With HSE06 on r²SCAN geometries, we obtain for an O atom (bonded to 1 In and 3 Zn; 3.96 Å from the defect) at an O vacancy holding two H (charge 0; as two H on metals; the missing O was bonded to 1 Ga and 2 Zn; nearest metals Zn at 1.7 Å, Ga at 2.2 Å, Zn at 2.6 Å, Zn at 3.3 Å and Ga at 3.7 Å) in reduced-density amorphous InGaZnO4 (ρ = 5.53 g cm⁻³) (remark: such values missed their lab check; a learned potential made the glass; includes a lasting rearrangement of the glass) a C_Q(¹⁷O) of 1.94 MHz.